DFT results

Crystal & Symmetry & Functional & Result \\
\hline
Cl2 O7 Sm2 Ta2 & C2/m, no. 12 & r²SCAN & bulk modulus 143 GPa \\
Al2 Mg1 & P6_3/mmc, no. 194 & r²SCAN & permittivity at 633 nm (ε1) -39; permittivity at 633 nm (ε2) 24 \\
maricite sodium manganese orthophosphate & Pnma, no. 62 & r2SCAN+U & Neel temperature 16 K; mean field temperature 21 K; Curie Weiss temperature -20 K; magnon bandwidth 2.2 meV; fastest magnon speed 1.1 km/s; slowest magnon speed 0.78 km/s \\
Y5Bi4As & I4/mmm & r2SCAN+rVV10 & permittivity at 633 nm (ε1) 9.2; permittivity at 633 nm (ε2) 12 \\
Ni3 Pd1 Zr4 & Pmm2, no. 25 & r²SCAN & nearest neighbours (Ni–Ni) 2.65 Å; nearest neighbours (Zr–Ni) 2.69 Å; nearest neighbours (Zr–Pd) 2.71 Å \\
Al7 Cu5 Zr1 & Imm2, no. 44 & r²SCAN & mean Bader charge (Zr) 1.25 e; mean Bader charge (Cu) -1.43 e; mean Bader charge (Al) 0.84 e \\
Rh3 Ti2 & I4/mmm, no. 139 & r²SCAN & elastic constant (C11) 255 GPa; elastic constant (C12) 222 GPa; elastic constant (C13) 158 GPa; elastic constant (C33) 267 GPa; elastic constant (C44) 59.2 GPa; elastic constant (C66) 92.6 GPa \\
K5 S6 Ti2 & C2/c, no. 15 & r2SCAN+rVV10 & volume 30 Å³/atom \\
ordered W0.5Mo0.5TeSe & P3m1, no. 156 & r2SCAN+rVV10 & electrons per atom (filled shells, Te 5p) 4.1; band centre from the valence band top (filled shells, Te 5p) -3.72 eV; electrons per atom (filled shells, Se 4p) 4.2; band centre from the valence band top (filled shells, Se 4p) -3.70 eV \\
C9H13N3O5 & P21 & r2SCAN+rVV10 & electron mass (along b) 5.5 m_e \\
Mg1 Th1 Zn1 & P-62m, no. 189 & r²SCAN & states at Fermi level with spin-orbit coupling 0.47 per eV per atom \\
Y3ScAl8 & P3m1 & r²SCAN & reflectance (450 nm) 56 %; reflectance (550 nm) 56 %; reflectance (633 nm) 57 %; reflectance (650 nm) 56 % \\